SnSi3 in P-4m2, +2% biaxial strain in the (110) plane by SevenNet-0 (machine-learned potential) → E_strain 5.655 meV atom⁻¹, mean in-plane stress (negative in compression) 1.946 GPa
Rb2NiTe2 in Immm, orthorhombic, -2% uniaxial strain along [010] by r2SCAN+rVV10 → E_strain 1.380 meV atom⁻¹, uniaxial stress σ (positive in tension) -0.660 GPa
W3S4Se2, 2D sheet, +1.2% biaxial strain in its plane by CHGNet 0.3.0 (machine-learned potential) → E_strain 3.695 meV atom⁻¹, mean in-plane 2D stress (positive = tensile) 1.583 N/m
θ-CuGa2 in P4/mmm, +4.5% biaxial strain in the (001) plane, other dimensions held by GGA-PBEsol (remark: doubtful) → E_strain 32.84 meV atom⁻¹
Na4AsBr in I4/mmm, -2% biaxial strain in the (001) plane by LDA → E_strain 3.418 meV atom⁻¹, mean in-plane stress (negative in compression) -1.033 GPa
GeSiCSn in R3m, -3% biaxial strain in the (0001) plane, other dimensions held by PET-OMat-S (machine-learned potential) → E_strain 24.78 meV atom⁻¹, mean in-plane stress (negative in compression) -7.396 GPa
InTe (indium monotelluride) in R3m, rhombohedral, +2.4% biaxial strain in the (0001) plane by PBE+D3(BJ) → E_strain 6.355 meV atom⁻¹, mean in-plane stress (negative in compression) 1.302 GPa
AgAlO2 (silver aluminate) in Pna21, orthorhombic, +1.2% biaxial strain in the (010) plane by MACE-MPA-0 (machine-learned potential) → E_strain 1.403 meV atom⁻¹, mean in-plane stress (negative in compression) 1.425 GPa
Ba2ZrTiO6 in P4/mmm, +2% uniaxial strain along [001], other dimensions held by rigid-ion Morse (force field) → E_strain 4.843 meV atom⁻¹, uniaxial stress σ (positive in tension) 5.420 GPa
MgSnAs2 in R3m, +1.5% uniaxial strain along [11-20], other dimensions held by GGA-PBEsol → E_strain 1.501 meV atom⁻¹, uniaxial stress σ (positive in tension) 1.169 GPa
Na2In2GeS6 in Cc, monoclinic, +1.6% uniaxial strain along [001] by GGA-PBEsol → E_strain 0.599 meV atom⁻¹, uniaxial stress σ (positive in tension) 0.574 GPa
half-Heusler TiCoSb in F-43m, +2.4% uniaxial strain along [110], other dimensions held by GGA-PBEsol → E_strain 7.410 meV atom⁻¹, uniaxial stress σ (positive in tension) 5.898 GPa
ZrMoS4 in P-6m2, -2.4% biaxial strain in the (0001) plane by GFN1-xTB (tight binding) (remark: doubtful: it relaxed to a cell whose proportions differ from the given one's by over 8%) → E_strain 12.85 meV atom⁻¹, mean in-plane stress (negative in compression) -4.596 GPa
ScGaN2 in P3m1, trigonal, +2% biaxial strain in the (11-20) plane, other dimensions held by PET-OMAD-S (machine-learned potential) → E_strain 10.65 meV atom⁻¹, mean in-plane stress (negative in compression) 6.446 GPa
SiC (silicon carbide) in Imm2, orthorhombic, -4.5% biaxial strain in the (001) plane by GFN1-xTB (tight binding) → E_strain 48.66 meV atom⁻¹, mean in-plane stress (negative in compression) -15.49 GPa
TlIn3SbBi3 in Amm2, orthorhombic, +1.5% biaxial strain in the (001) plane by r²SCAN → E_strain 1.603 meV atom⁻¹, mean in-plane stress (negative in compression) 0.677 GPa